Computed values

When the (001) surface of anatase TiO₂, initially clean, following adsorption of 7.0 HCl nm⁻² (1.28 nm² slab cell) is calculated with r2SCAN+rVV10 (remark: a rebuilt layer, which a real surface needn't reach; from a provisional projection; the starting surface has a lower form), the mean O–Ti back-bond ICOHP on the unmodified surface (bonds that stay intact, surface O later lifted and bonded to 2 added H) is -7.91 eV and the average ICOHP of the intact O–Ti back bonds after modification for a lifted surface O atom bonded to 2 added H is -3.01 eV.